Computed values

Calculations on ZrTiO4 (zirconium titanate) in I-4m2 with MACE-MPA-0 (machine-learned potential) yield a volume of 13.4 Å³/atom.
With PBE, we obtain for Mn2Fe2Ni7Pt5 in I-42m a computed band gap of 0.00 eV.
Calculations on a sheet of TiPBr in P3m1 (1 layer) with r2SCAN+D3(BJ)-ATM (remark: doubtful) yield an ionization energy of 5.75 eV.
Calculations on a neutral tantalum vacancy in TaMo in Cmmm (supercell of 32 atoms, under tantalum-rich conditions) with PBEsol yield a defect formation energy of 3.79 eV.
With PBE, we obtain for Li2ScBiS4(010) in C2/m (film thickness 7.6 Å) a computed smallest direct gap of 2.421 eV.
With WC, we obtain for ZrTa2(100) in I4/mmm (film thickness 6.7 Å) a computed band gap of 0.00 eV.
With RPBE, we obtain for Al3P2As in Pmn2_1 (remark: doubtful) a mean electron mass of 0.33 m_e.
With PBE, we obtain for CdSiNSb(11-20) in P3m1 (film thickness 3.9 Å) an ionization energy of 4.89 eV.
Calculations on SrCo2P2(101) in I4/mmm (film thickness 3.5 Å) with r2SCAN (remark: doubtful) yield a density of states within about 0.2 eV of the Fermi level of 0.410 states/eV per atom and a spin polarisation near the Fermi level of -40.76 %.
With B3LYP, we obtain for silicon-site silver in stishovite (silica) (1/8 substitution) (remark: doubtful) a net spin moment of the cell of 0.000 μB and a largest spin moment on one atom of 0.000 μB.
With LDA, we obtain for the (100) surface of Ga2AlAs2Sb in Pmn21 (6.2 Å film) an ionization energy of 5.06 eV.
With PET-OMat-S (machine-learned potential), we obtain for CdNiS2 in P3m1 an energy of formation of -0.32 eV/atom.
With PBE, we obtain for wurtzite aluminum nitride(11-20) in P6_3mc (film thickness 4.7 Å) (remark: doubtful: it includes the strain energy of another functional's geometry) a surface energy of 2.55 J/m2.
Calculations on Mn3Fe4 in R-3m with PET-OMat-S (machine-learned potential) yield an elastic constant C44 of 67.28 GPa and a Poisson's ratio (Hill average) of 0.329.
With PBEsol, we obtain for Fe2S3 (iron(III) sulfide) in R-3c (remark: doubtful) a density of states within about 0.2 eV of the Fermi level of 0.377 states/eV per atom.
Calculations on TaGa3 in I4/mmm with PBEsol yield a density of states within about 0.2 eV of the Fermi level of 0.193 states/eV per atom.
Calculations on a (100) film of TaWGe2Si2 (thickness: approx. 8 Å, indexing: ordered cell) with PW91 yield a work function of 4.33 eV.
With PBE+D3(BJ), we obtain for a neutral selenium self-interstitial in In4Se3S in P3m1 (32-atom supercell, elemental reference states) a defect formation energy of 1.87 eV.
Calculations on MgSnSSe(11-20) in R3m (film thickness 3.9 Å) with vdW-DF2 yield an ionization energy of 5.25 eV.
With r2SCAN, we obtain for Cs2SnBrClI4 in I4mm a computed widest gap near the Fermi level of 2.312 eV and a computed gap between filled and empty levels of 0.760 eV.
With SevenNet-0 (machine-learned potential), we obtain for a neutral Sc vacancy in ScIn2GaN4 in P3m1 (32-atom cell, from the pure elements) a defect formation energy of 9.07 eV.
Calculations on SnSiGe(010) in Cm (4.2-Å-thick slab passivated with hydrogen) with PBE0 yield an ionization energy of 5.76 eV.
Calculations on RbAsO3 in Pm-3m with revPBE yield a density of states within about 0.4 eV of the Fermi level of 0.406 states/eV per atom.
With PBE+D3(BJ), we obtain for the (100) surface of LaCuSbO in P4/nmm (8.2 Å film) a work function of 2.90 eV.
With MACE-MPA-0 (machine-learned potential), we obtain for Ge2Se3S in P1 an energy of formation of -0.29 eV/atom.
With PBE+D3(BJ), we obtain for AsI3 in R-3 an energy of formation of -0.52 eV/atom. Experimentally, it has a formation enthalpy of -58.2 kJ/mol (D0_5, trigonal, 298 K).
With LDA, we obtain for a sheet of BN (boron nitride) in Fmm2 (4 ML) a cleavage energy of 0.15 J/m2.
With WC, we obtain for AgMg2GaSe2S2 in Pmn2_1 a computed band gap of 1.74 eV.
With revTPSS, we obtain for the (010) surface plane of Ta2O5 (tantalum pentoxide) in Pmmn (film thickness 13.1 Å) an ionization energy of 5.61 eV.
With LDA (VWN), we obtain for the (110) surface of Cu in Fm-3m (3.8 Å film) (remark: doubtful: it includes the strain energy of another functional's geometry) a surface energy of 2.11 J/m2. When Cu (Fm-3m) is measured, the mean surface energy is 1.67 J/m² (solid-vapour, used for boundary data at 1065 C).
With PBEsol, we obtain for a (001) film of FeB (about 7 Å thick) a density of states within about 0.2 eV of the Fermi level of 0.801 states/eV per atom, a spin polarisation near the Fermi level of -62.06 % and a largest spin moment on one atom of 1.672 μB.
Calculations on cubic silver oxide(111) (film thickness 8.2 Å) with revPBE yield a surface energy of 0.45 J/m2.